- Ag1 In4 [#87], (100) slab, slab thickness = 6.9 Å: HSE06 work function 4.15 eV
- Al2 As1 B2 N3 [#8], (010) slab, slab thickness = 5.3 Å: PBEsol ionization energy 5.25 eV
- Ge2 Si1 [#20]: r²SCAN lattice constant a 8.270 Å, lattice constant b 8.299 Å, lattice constant c 6.975 Å
- Au5 Pd5 Sr2 [#47], Ca-for-Sr substitution (next to 6 Au and 12 Pd), on 1 of 4 sublattice sites: PBEsol substitution energy 0.18 eV
- GaAlS3 [Pnma], neutral Al-on-Ga antisite, 40-atom cell: r²SCAN mean outward shift of the defect site's first shell of neighbours -0.018 Å, largest shift of a host atom 0.031 Å
- Pd2Bi [P-62m], (10-10) surface, 20.0 Å film: HSEsol (remark: doubtful: it includes the strain energy of another functional's geometry) surface energy 0.98 J/m2
- S2 Sm1 Tl1 [#166], (11$\bar{2}$0) slab, slab thickness = 6.1 Å: PBEsol mean distance to the nearest neighbour 2.802 Å, distance between the film's outermost nuclei 4.038 Å, shortest distance between two atoms 2.714 Å
- Sr2Au2Sb [P4/mbm]: SOGGA energy of formation -0.69 eV/atom
- As1 Br6 K1 Li2 [#148], (10$\bar{1}$0) slab, slab thickness = 7.7 Å: PBEsol surface energy 0.19 J/m2
- Ba6PdAu2Ag [R3], neutral Ag-on-Au antisite (next to 6 Ba and 1 Pd), 30-atom cell: PBEsol mean outward shift of the defect site's first shell of neighbours 0.042 Å, largest shift of a host atom 0.078 Å
- Co1 Ni2 Pt3 [#12]: rev-vdW-DF2 density of states within about 0.2 eV of the Fermi level 1.342 states/eV per atom, spin polarisation near the Fermi level -61.01 %, largest spin moment on one atom 1.839 μB
- Ni2 Sb1 Zr1 [#194], Al-for-Ni substitution, on 1 of 16 sublattice sites: BLYP density of states within about 0.4 eV of the Fermi level 0.501 states/eV per atom
- Ag1 Cu4 Ge3 La2 [#115]: HSEsol density of states within about 0.4 eV of the Fermi level 0.305 states/eV per atom
- Hf2ZrCoNi2Al3 [Amm2]: SevenNet-0 (machine-learned potential) bulk modulus 122 GPa
- Au1 Co2 Sc5 [#69], neutral Co vacancy (site 2 of 2), 32-atom supercell, referenced to the pure elements: PBEsol defect formation energy 1.29 eV
- Ag1 Hf1 S4 Y1 [#74], neutral antisite S on the Hf sublattice, 28-atom supercell, referenced to the pure elements: r²SCAN defect formation energy 7.89 eV
- Mo1 N3 Zr2 [#12], (100) slab, slab thickness = 11.4 Å: PBEsol surface energy 2.48 J/m2
- B2 Co3 Fe1 [#42]: r²SCAN net moment 1.09 μB/atom
- NbOBr2, In substituting for Nb in a sheet, 1 in 8: HISS+SOC electron affinity 5.12 eV
- Mg1 S2 [#166]: PET-OMAD-S (machine-learned potential) volume 20.2 Å³/atom
- N8 Nb3 Ti5 [#2], vanadium-for-Nb substitution (site 1 of 2), on 1 of 6 sublattice sites: PBEsol+DMFT largest lasting moment of a d shell in the paramagnet 1.685 μB, largest instantaneous moment of a d shell 2.308 μB
- Ni5 O1 S7 [#8]: HSE06 (remark: doubtful: it includes the strain energy of another functional's geometry) energy of mixing from Ni5O8 and Ni5S8 in the C2/m structure 118.5 meV/atom
- La2ZrO5 [Cmcm], Y substituting for La, 1 in 8: PET-OMat-S+D3(BJ) (machine-learned potential) substitution energy -0.29 eV
- Se2 Zr1 [#186], 2D slab, number of layers: 1: LDA cleavage energy 0.20 J/m2